Calculated properties

crystal  space group  case  method  remark  result
amorphous GaZnO_x (Ga/Zn = 1/2)  -  Zn atom (bonded to 4 O at 1.93 to 2.05 Å), melt-quench model no. 1, without defects  HSE06 on r²SCAN geometries  such values missed their lab check; a learned potential made the glass  ⁶⁷Zn quadrupole coupling constant (C_Q) 20.8 MHz
an isolated pair of neutral Sr and Cs atoms  -  lowest electronic state found, relative to the separate atoms  scalar-relativistic ωB97M-V  not checked against measurements  interaction energy ΔE<sub>int</sub> at 0.8 Å 628.1 eV; interaction energy ΔE<sub>int</sub> at 0.9 Å 407.1 eV; interaction energy ΔE<sub>int</sub> at 1 Å 277.0 eV; interaction energy ΔE<sub>int</sub> at 1.1 Å 194.1 eV; interaction energy ΔE<sub>int</sub> at 1.2 Å 138.4 eV; interaction energy ΔE<sub>int</sub> at 1.3 Å 99.67 eV
the gas-phase dissociation TaF5(NHMe2)⁻ → TaF4(NHMe2)⁻ (as loosely held pieces) + F  -  -  ωB97M-V//ωB97X-D3(BJ)  not checked against measurements  E<sub>diss</sub> at 0 K 5.73 eV
amorphous SiO<sub>2</sub> film surface with an areal OH density of 4.1/nm²  -  reaction [C2H2N3]* + HfCl4 → Cl* + [C2H2N3]HfCl3 at a full inhibitor layer of 1,2,4-triazole (bound by triazole + OH* → C2H2N3* + H2O; 3.4 per nm²), less one molecule per cell,, simulation cell cross-section 1.45 nm²  ωB97M-V//r²SCAN+rVV10  not checked against measurements; one patch of a glass that a learned potential made; the slab has a lower form  E<sub>TS</sub> − E(separated reactants) -0.17 eV; barrier height measured from the adsorbed state 1.64 eV; E(adsorbed products) − E(separated reactants) -1.40 eV; reaction energy to the fully separated products, referenced to the separated reactants 0.28 eV
Nb<sub>5</sub>Ga<sub>13</sub>  Cmmm, No. 65  geometry optimized at the r²SCAN level, axis convention c < a < b  r²SCAN + SOC  -  ballistic conductance per unit area across the (001) plane 0.317 ×10¹⁵ S/m²; ballistic conductance per unit area across the (100) plane 0.268 ×10¹⁵ S/m²; ballistic conductance per unit area across the (010) plane 0.168 ×10¹⁵ S/m²; ballistic conductance per unit area across the (110) plane 0.268 ×10¹⁵ S/m²; ballistic conductance per unit area across the (101) plane 0.284 ×10¹⁵ S/m²; ballistic conductance per unit area across the (011) plane 0.316 ×10¹⁵ S/m²
wurtzite AlN alloyed with Be and Ge at 12.5% and 12.5% of the cation sites, respectively  -  σ = 0, single SQS configuration, Al<sub>36</sub>Be<sub>6</sub>Ge<sub>6</sub>N<sub>48</sub>  HSE06  -  longitudinal acoustic velocity along c (open circuit) 10.40 km/s
Si-doped monoclinic (P21/c) ZrO<sub>2</sub> with 6.25% of the cation sites substituted, the dopants filling adjacent cation planes in turn, normal to the polar phase's c axis  -  Zr<sub>30</sub>Si<sub>2</sub>O<sub>64</sub> cell at its equilibrium lattice parameters  HSE06 on r²SCAN+rVV10 geometries  not checked against measurements; the monoclinic phase is strongly distorted  calculated E<sub>g</sub> (counting any defect levels) 5.42 eV
gaseous HfCp(OH)2⁻  -  singlet, anion of: (cyclopentadienyl)dihydroxohafnium  ωB97X-D3(BJ)  -  shortest center-to-ligand Hf-C distance 2.495 angstrom; longest Hf(center)–C(ligand) distance 2.625 angstrom; r(Hf-O) (center to ligand) 1.993 angstrom; min ∠(Cp–Hf–O) 120 degrees; maximum Cp–Hf–O angle 124 degrees; O–Hf–O interatomic angle 113 degrees